compound  space group  case  functional  electronic relative permittivity ε_el provided to AMSET
ScTlSe₂  P6₃/mmc, no. 194  temperature: 900, bands: hse06, carriers: electrons, doping: 19  perturbation theory (r2SCAN)  8.8
InAuSiTe₄  C2, no. 5  -  perturbation theory (r2SCAN)  7.7
W₂OsTe₄  P1̄, no. 2  temperature: 600, bands: hse06, carriers: electrons, doping: 19  perturbation theory (r2SCAN)  16.3
SnMgCs₂Cl₆  Fm3̄m, no. 225  temperature: 600, bands: hse06, carriers: holes, doping: 19  perturbation theory (r2SCAN)  3.2
Ba₂GeP₄  I4̄2d, no. 122  temperature: 600, bands: hse06, carriers: electrons, doping: 19  perturbation theory (r2SCAN)  9.2
CsGaSb3As  Pnma  temperature: 600, bands: hse06, carriers: electrons, doping: 19  perturbation theory (r2SCAN)  10.6
Rh₂ZnO₄ spinel  -  temperature: 900, bands: hse06, carriers: electrons, doping: 19  perturbation theory (r2SCAN)  7.2
AuCs  Fm3̄m, no. 225  temperature: 600, bands: hse06, carriers: electrons, doping: 19  perturbation theory (r2SCAN)  4.0
GaInAg₂Te₄  I4̄, no. 82  temperature: 900, bands: hse06, carriers: electrons, doping: 19  perturbation theory (r2SCAN)  9.8
CuAsTe  C2/c, no. 15  temperature: 600, bands: hse06, carriers: electrons, doping: 19  perturbation theory (r2SCAN)  30.0
TiO₂-B  -  temperature: 300, bands: hse06, carriers: holes, doping: 19  perturbation theory (r2SCAN)  5.5
GaKSb₄  Pnma, no. 62  temperature: 600, bands: hse06, carriers: electrons, doping: 19  perturbation theory (r2SCAN)  11.9
MgAg₂GeTe₄  Pc, no. 7  -  perturbation theory (r2SCAN)  8.9
Ag2CdSiTe3S  Cm  -  perturbation theory (r2SCAN)  8.4
Ba3Bi4  Fdd2  temperature: 300, bands: hse06, carriers: holes, doping: 19  perturbation theory (r2SCAN)  14.5
AuSrBaSb  P4/nmm, no. 129  temperature: 300, bands: hse06, carriers: holes, doping: 19  perturbation theory (r2SCAN)  16.1
Li2SrZr2N4  R-3m  temperature: 300, bands: hse06, carriers: electrons, doping: 19  perturbation theory (r2SCAN)  7.7
ThCeBa₂As₄  Imma, no. 74  temperature: 600, bands: hse06, carriers: holes, doping: 19  perturbation theory (r2SCAN)  13.5
CuSbTe₂  P3m1, no. 156  -  perturbation theory (r2SCAN)  34.7
Nb₃Bi₂Te₅  I4̄3m, no. 217  temperature: 600, bands: hse06, carriers: holes, doping: 19  perturbation theory (r2SCAN)  24.6
SnGeTe2  R3m  -  perturbation theory (r2SCAN)  21.2
AuCaSrSb  P4/nmm, no. 129  temperature: 300, bands: hse06, carriers: holes, doping: 19  perturbation theory (r2SCAN)  22.4
Rh₂ZnSe₄  Fd3̄m, no. 227  temperature: 600, carriers: electrons, doping: 19  DFT (r2SCAN)  14.4
PtGeTe  P2₁3, no. 198  temperature: 300, bands: hse06, carriers: holes, doping: 19  perturbation theory (r2SCAN)  25.6